DFT results

| Compound | Symmetry | Functional | Result |
|---|---|---|---|
| Fe5O13P3 | P21/m, no. 11 | r2SCAN+U | cell volume per atom 12 Å^3/atom |
| Br6CeNa3 | R3, no. 146 | r2SCAN+U | local magnetic moment on Ce 1.01 Bohr magnetons |